Within ωB97M-V//r²SCAN+rVV10, the reaction Al* + 3 F* + 2 HNMe2(g) → AlF(NMe2)2(g) + 2 HF(g) at the added Al atom (originally bonded to 5 F) on α-AlF3(01-12) with one added AlF3 unit (1.92 nm² cell) (remark: r2SCAN+rVV10 missed its lab check on which materials etch) is found to have an overall reaction energy per atom removed of 5.27 eV. Within rev-vdW-DF2//r²SCAN+rVV10, the reaction Al* + 3 F* + 3 Zn(C2H5)2(g) → Al vacancy + Al(C2H5)3(g) + 3 ZnF(C2H5)(g) at a top Al atom (originally bonded to 3 O and 3 F) on fluorinated α-Al2O3(0001) with 15.3 F/nm² (1.37 nm² surface cell) (remark: r2SCAN+rVV10 missed its lab check on which materials etch) is found to have an overall reaction energy per atom removed of 6.20 eV. The reaction Zr* + 4 F* + 2 Hhfac(g) → Zr vacancy + ZrF2(hfac)2(g) + 2 HF(g) at a top Zr atom (originally bonded to 6 F) on β-ZrF4(100) (1.54 nm² cell) was studied in HSE06-D3(BJ)//r²SCAN+rVV10 (remark: r2SCAN+rVV10 missed its lab check on which materials etch), where its overall reaction energy per atom removed equals 2.75 eV. The reaction Hf* + 4 F* + TMEDA(g) → Hf vacancy + HfF4(TMEDA)(g) (TMEDA = tetramethylethylenediamine) at a top Hf atom (originally bonded to 6 F) on HfF4(100) (1.52 nm² surface cell) was studied in HSE06-D3(BJ)//r²SCAN+rVV10 (remark: not checked against measurements), where its overall reaction energy per atom removed equals 1.30 eV. Within r²SCAN+rVV10, the reaction Zr* + 4 F* + 4 NH3(g) → Zr vacancy + Zr(NH2)4(g) + 4 HF(g) at a top Zr atom (originally bonded to 6 F) on β-ZrF4 (100) facet (1.54 nm² surface cell) (remark: this method missed its lab check on which materials etch) is found to have an overall reaction energy per atom removed of 8.74 eV. Within ωB97M-V//r²SCAN+rVV10, the reaction Ga* + 3 F* + 3 H(Me2amd)(g) → Ga vacancy + Ga(Me2amd)3(g) + 3 HF(g) (Me2amd = N,N'-dimethylacetamidinate) at a top Ga atom (originally bonded to 3 F and 2 O) on (010) surface of fluorinated β-Ga2O3, 11.6 F atoms/nm² (1.37 nm² surface cell) (remark: r2SCAN+rVV10 missed its lab check on which materials etch; the surface is metastable, as it has a lower form) is found to have an overall reaction energy per atom removed of 5.01 eV. The reaction Hf* + 4 Cl* + 4 H2(g) → Hf vacancy + HfH4(g) + 4 HCl(g) at a top Hf atom (originally bonded to 4 O and 3 Cl) on Cl-covered monoclinic HfO2(-111), 9.2 Cl atoms/nm² (1.31 nm² surface cell) was studied in rev-vdW-DF2//r²SCAN+rVV10 (remark: r2SCAN+rVV10 missed its lab check on which materials etch; includes the strain of a crowded layer; may include a rearrangement of the surface), where its overall reaction energy per atom removed equals 9.36 eV. Within RPBE//r²SCAN+rVV10, the etch reaction LaF3(s) + 3 Hhfac(g) → La(hfac)3(g) + 3 HF(g) of bulk LaF3 (P-3c1) (remark: only r2SCAN+rVV10 has a lab check's verdict) is found to have an overall reaction energy per atom removed of 1.87 eV. The reaction Ga* + 3 F* + Sn(acac)2(g) → Ga vacancy + GaF2(acac)(g) + SnF(acac)(g) at a top Ga atom (originally bonded to 5 F) on (01-12) GaF3 at the fivefold site (2.01 nm² surface cell) was studied in ωB97M-V//r²SCAN+rVV10 (remark: r2SCAN+rVV10 missed its lab check on which materials etch), where its overall reaction energy per atom removed equals 3.29 eV.